DFT results

At the hybrid DFT (HSE06) level, hcp Ca (P63/mmc) (r2SCAN structure) shows a ballistic-limit conductance per cross-sectional area, current crossing the (0001) plane of 0.540 ×10¹⁵ S/m², a ballistic-limit conductance per cross-sectional area, current crossing the (10-10) plane of 0.499 ×10¹⁵ S/m², a ballistic-limit conductance per cross-sectional area, current crossing the (11-20) plane of 0.502 ×10¹⁵ S/m² and a ballistic-limit conductance per cross-sectional area, current crossing the (10-11) plane of 0.521 ×10¹⁵ S/m².
According to DFT (r2SCAN), trigonal Y2CH2 (P-3m1, no. 164) (r2SCAN-optimized geometry) has a ballistic-limit conductance per cross-sectional area, current crossing the (0001) plane of 0.0617 ×10¹⁵ S/m², a ballistic-limit conductance per cross-sectional area, current crossing the (10-10) plane of 0.0492 ×10¹⁵ S/m², a ballistic-limit conductance per cross-sectional area, current crossing the (11-20) plane of 0.0490 ×10¹⁵ S/m² and a ballistic-limit conductance per cross-sectional area, current crossing the (10-11) plane of 0.0503 ×10¹⁵ S/m².
At the LAK level, tetragonal BaPtSi3 (I4mm, no. 107) (r2SCAN-optimized geometry) shows a ballistic-limit conductance per cross-sectional area, current crossing the (001) plane of 0.342 ×10¹⁵ S/m², a ballistic-limit conductance per cross-sectional area, current crossing the (100) plane of 0.484 ×10¹⁵ S/m², a ballistic-limit conductance per cross-sectional area, current crossing the (110) plane of 0.480 ×10¹⁵ S/m², a ballistic-limit conductance per cross-sectional area, current crossing the (101) plane of 0.472 ×10¹⁵ S/m² and a ballistic-limit conductance per cross-sectional area, current crossing the (111) plane of 0.472 ×10¹⁵ S/m².
According to hybrid DFT (HSE06), tetragonal dimolybdenum nitride (r2SCAN-optimized geometry) (remark: the lattice has imaginary phonons at 295 K in one or more functionals) has a ballistic-limit conductance per cross-sectional area, current crossing the (001) plane of 0.830 ×10¹⁵ S/m², a ballistic-limit conductance per cross-sectional area, current crossing the (100) plane of 0.892 ×10¹⁵ S/m², a ballistic-limit conductance per cross-sectional area, current crossing the (110) plane of 0.889 ×10¹⁵ S/m², a ballistic-limit conductance per cross-sectional area, current crossing the (101) plane of 0.893 ×10¹⁵ S/m² and a ballistic-limit conductance per cross-sectional area, current crossing the (111) plane of 0.894 ×10¹⁵ S/m².
At the hybrid DFT (HSE06) level, orthorhombic TiNiSi (Pnma) (r2SCAN structure, axes b < a < c) shows a ballistic-limit conductance per cross-sectional area, current crossing the (111) plane of 0.0604 ×10¹⁵ S/m².
According to hybrid DFT (HSE06), orthorhombic BaPd4B (Pnma, no. 62) (structure optimized with r2SCAN, axes chosen so that c > a > b) has a ballistic-limit conductance per cross-sectional area, current crossing the (001) plane of 0.156 ×10¹⁵ S/m², a ballistic-limit conductance per cross-sectional area, current crossing the (100) plane of 0.337 ×10¹⁵ S/m², a ballistic-limit conductance per cross-sectional area, current crossing the (010) plane of 0.233 ×10¹⁵ S/m², a ballistic-limit conductance per cross-sectional area, current crossing the (110) plane of 0.277 ×10¹⁵ S/m², a ballistic-limit conductance per cross-sectional area, current crossing the (101) plane of 0.308 ×10¹⁵ S/m² and a ballistic-limit conductance per cross-sectional area, current crossing the (011) plane of 0.223 ×10¹⁵ S/m².
At the DFT (PBEsol) level, orthorhombic SrPtIn2 (Cmcm, no. 63) (at the r2SCAN equilibrium geometry, lattice constants ordered a < c < b) shows a ballistic-limit conductance per cross-sectional area, current crossing the (001) plane of 0.477 ×10¹⁵ S/m², a ballistic-limit conductance per cross-sectional area, current crossing the (100) plane of 0.421 ×10¹⁵ S/m², a ballistic-limit conductance per cross-sectional area, current crossing the (010) plane of 0.330 ×10¹⁵ S/m², a ballistic-limit conductance per cross-sectional area, current crossing the (110) plane of 0.411 ×10¹⁵ S/m², a ballistic-limit conductance per cross-sectional area, current crossing the (101) plane of 0.427 ×10¹⁵ S/m² and a ballistic-limit conductance per cross-sectional area, current crossing the (011) plane of 0.455 ×10¹⁵ S/m².
At the hybrid DFT (HSE06) level, orthorhombic BaCuSn2 (Cmcm, no. 63) (crystal structure from r2SCAN, cell edges c, a, b in order of increasing length) shows a ballistic-limit conductance per cross-sectional area, current crossing the (001) plane of 0.472 ×10¹⁵ S/m², a ballistic-limit conductance per cross-sectional area, current crossing the (100) plane of 0.445 ×10¹⁵ S/m², a ballistic-limit conductance per cross-sectional area, current crossing the (010) plane of 0.201 ×10¹⁵ S/m², a ballistic-limit conductance per cross-sectional area, current crossing the (110) plane of 0.443 ×10¹⁵ S/m², a ballistic-limit conductance per cross-sectional area, current crossing the (101) plane of 0.427 ×10¹⁵ S/m² and a ballistic-limit conductance per cross-sectional area, current crossing the (011) plane of 0.466 ×10¹⁵ S/m².
According to DFT (PBEsol), orthorhombic Lu2Pt (Pnma, no. 62) (structure optimized with r2SCAN, axes chosen so that c > a > b) has a ballistic-limit conductance per cross-sectional area, current crossing the (111) plane of 0.381 ×10¹⁵ S/m².
At the LAK level, Fe3C-type Pd3Si (crystal structure from r2SCAN, cell edges c, a, b in order of increasing length) shows a ballistic-limit conductance per cross-sectional area, current crossing the (111) plane of 0.245 ×10¹⁵ S/m².
According to LAK, hexagonal LaGa2 (P6/mmm, no. 191) (r2SCAN-optimized geometry) (remark: the lattice has imaginary phonons at 295 K in one or more functionals) has a ballistic-limit conductance per cross-sectional area, current crossing the (0001) plane of 0.338 ×10¹⁵ S/m², a ballistic-limit conductance per cross-sectional area, current crossing the (10-10) plane of 0.434 ×10¹⁵ S/m², a ballistic-limit conductance per cross-sectional area, current crossing the (11-20) plane of 0.433 ×10¹⁵ S/m² and a ballistic-limit conductance per cross-sectional area, current crossing the (10-11) plane of 0.413 ×10¹⁵ S/m².
According to r2SCAN with spin–orbit coupling, LaNi5P3 (Cmcm) (r2SCAN structure, axes a < c < b) has a ballistic-limit conductance per cross-sectional area, current crossing the (111) plane of 0.452 ×10¹⁵ S/m².